orthorhombic CoAs (010) surface (Pnma), 3.5 Å film by r2SCAN+rVV10 → density of states within about 0.4 eV of the Fermi level 0.650 states/eV per atom, spin polarisation near the Fermi level -15.18 %, largest spin moment on one atom 0.285 μB